## MgNiH4 (Cmcm)
DFT-r2SCAN results
E_compound − E_competing phases: 39 meV atom⁻¹
total density of states (TDOS) at EF: 0.15 per eV per atom

## BeMn2O4 (Pnma)
r2SCAN+U results
E_compound − E_competing phases: 31 meV atom⁻¹

## CuGa2PN4 (I-4)
r2SCANh results
E_compound − E_competing phases: 31 meV atom⁻¹

## Y(OH)3 (P21)
r2SCAN+rVV10 results
E_compound − E_competing phases: 30 meV atom⁻¹

## CsKTe (Pbca)
DFT-r2SCAN results
E_compound − E_competing phases: 26 meV atom⁻¹

## CuCoSe2Br4 (Fdd2)
r2SCAN+rVV10 results
E_compound − E_competing phases: 72 meV atom⁻¹

## BaMnCuAs2 (I-4m2)
DFT-r2SCAN results
E_compound − E_competing phases: 4 meV atom⁻¹
total density of states (TDOS) at EF: 0.25 per eV per atom

## Mg2CdB2 (R-3m)
DFT-r2SCAN results
E_compound − E_competing phases: 21 meV atom⁻¹

## Sr2CuAlO4 (P4/mmm)
r2SCAN+rVV10 results
E_compound − E_competing phases: 32 meV atom⁻¹

## AgBiSnSe3 (C2/m)
r2SCAN+rVV10 results
E_compound − E_competing phases: 28 meV atom⁻¹

## Mn2O3 (Im-3)
DFT-r2SCAN results
E_compound − E_competing phases: 61 meV atom⁻¹
total density of states (TDOS) at EF: 0.13 per eV per atom

## Na2CuAuBr6 (P1)
r2SCAN+rVV10 results
E_compound − E_competing phases: 79 meV atom⁻¹
atomization energy per atom: 2.72 eV/atom

## FeMo2O4 (I41/amd)
r2SCAN+U results
E_compound − E_competing phases: -12 meV atom⁻¹

## Zr3Rh4Ge4 (Immm)
DFT-r2SCAN results
E_compound − E_competing phases: 25 meV atom⁻¹
total density of states (TDOS) at EF: 0.52 per eV per atom

## SCl3F3 (I-4)
r2SCAN+D4 results
E_compound − E_competing phases: 243 meV atom⁻¹

## V2TcO6Cl2 (P-3m1)
r2SCAN+rVV10 results
E_compound − E_competing phases: 4 meV atom⁻¹